First-principles data

antiferrodistortive strontium titanium oxide, V_O–Mg_Ti complex, defect charge +1, electron spin 1/2, O lattice site with 4 O–Sr and 2 O–Ti distances averaging 2.49 Å overall, symmetry approx. C1 by hybrid DFT (HSE06) (remark: this charge is never the stable one; some of the distortion may be the host's own) → net unpaired spin on all magnesium atoms combined 0.00 electrons, net unpaired spin on all oxygen atoms combined 1.07 electrons, net unpaired spin on all strontium atoms combined -0.01 electrons, net unpaired spin on all titanium atoms combined -0.06 electrons
B1 magnesia, V_O–Ti_Mg complex, +1 charge state, S = 1/2, near-C2v symmetry by DD-PBE0 on HSE06 geometries → net unpaired spin on all magnesium atoms combined -0.01 electrons, net unpaired spin on all oxygen atoms combined 0.08 electrons, net unpaired spin on all titanium atoms combined 0.93 electrons